Computed values

DFT-r2SCAN run on rutile GeO2 (P42/mnm) with Ce on 6.25% of the Ge sites (2.2×10²¹ cm⁻³), periodic array of neutral dopants, at the undoped r2SCAN lattice, site symmetry mmm, no spin-orbit coupling (remark: not checked against measurements; another form is close in energy, and other methods may prefer it) finished: calculated mean energy of the Ce f level in the gap (above the valence band edge) = 2.68 eV, calculated bottom of the Ce f level in the gap (above the valence band edge) = 2.68 eV, calculated top of the Ce f level in the gap (above the valence band edge) = 2.68 eV, filling of the Ce f level in the gap = 0.0 %, share on Ce of the Ce f level in the gap = 99 %